Calculated properties

BiScO4 (space group #2)
functional: r2SCAN+rVV10
shear modulus: 73 GPa
Young's modulus: 188 GPa

α-Bi
functional: r2SCAN+rVV10
density: 9.77 g/cm³
cohesive energy: 2.55 eV/atom
states at Fermi level: 0.075 per eV per atom
expt.: density = 9.8 g/cm³ (native bismuth), cohesive energy = 2.16 eV per atom

BaZrN2 (space group #129)
functional: r2SCAN
mean surface energy of the equilibrium shape: 0.90 J/m²
share of the equilibrium shape on its main form of face: 43 %
flatness of the equilibrium shape: 1.71
elongation of the equilibrium shape: 1
sphericity of the equilibrium shape: 0.86
formation energy of a 5 nm particle: -1.390 eV per atom

LaRu2P2 (space group I4/mmm)
functional: r2SCAN
volume: 18 Å³/atom

LuScC (space group #166)
functional: r2SCAN
remark: the magnetic order is undecided
largest atomic moment: 0.02 μB
magnetisation: 0.02 T
size of the spin polarisation at Fermi level: 46 %

SiH (space group #164)
functional: r2SCAN+rVV10
shear modulus: 20 GPa
Young's modulus: 47 GPa

Co4Sc3Cr2V3O16 (space group #4)
functional: r2SCAN
volume: 11 Å³/atom

Ce2Lu2O7 (space group #227)
functional: r2SCAN
shear modulus: 82 GPa
Young's modulus: 212 GPa

NaLiCuPO4 (space group C2221)
functional: HSE06
formation energy: -2.0 eV/atom

Hf2W3Al(20-23) slab (space group #194)
functional: r2SCAN
surface energy: 2.8 J/m2

Nb2AsSe2 (space group #194)
functional: r2SCAN
volume: 21 Å³/atom

TlGa2(BO3)3 (space group P-62c), (10-14) surface
functional: r2SCAN+rVV10
semilocal electron affinity: 5.39 eV
semilocal ionisation energy: 7.95 eV

InRhO4 (space group #14)
functional: r2SCAN
bulk modulus: 186 GPa

AlSbO3 (space group #148)
functional: r2SCAN+rVV10
magnetic moment: 0.0 μB/atom

Cs5H4 (space group #164)
functional: r2SCAN+rVV10
volume: 37 Å³/atom

Na3CuSc2In2S8 (space group P2/m)
functional: r2SCAN+rVV10
volume: 20 Å³/atom